First-principles data

amorphous InGaZnO4 of low density (5.24 g/cm³), Zn atom (neighbours O at 1.91, 1.96, 2.01 and 2.08 Å; nearest metal Zn at 3.11 Å), defect-free, quenched sample 4 by r²SCAN ΔSCF (remark: not checked against measurements; a learned potential made the glass) → Zn 2p chemical shift in binding energy, referenced to the average of all Zn sites in the defect-free film -0.48 eV